Calculated properties

PBEsol ΔSCF on r²SCAN+rVV10 geometries gives a C atom (bonded to 3 H and Si; one of 3 alike) of intact adsorbed SiMe3(OMe) on bare NiSi(010), in the setting Pnma, whose b is the shortest axis (coverage 0.89 per nm²) (remark: its lab check passed, but had no case like this; the thin slab distorts; the surface is metastable, as it has a lower form) a C 1s binding energy (referenced to the Fermi level, calibrated to one measured line) of 284.54 eV.
PBEsol ΔSCF on r²SCAN+rVV10 geometries predicts that a C atom (in C6H6N; bonded to H and 2 C; one of 5 alike) of the adsorbed product of the step OH* + aniline → NHPh* + H2O on a-SiO2 with OH coverage of 4.1 nm⁻² (coverage 0.69 per nm²) (remark: its lab check passed, but had no case like this; one small patch, and a learned potential made the glass; the surface is metastable, as it has a lower form; the product may have lower forms) has a C 1s binding energy (referenced to the vacuum level of the adsorbate-free surface, calibrated to one measured line) of 289.98 eV.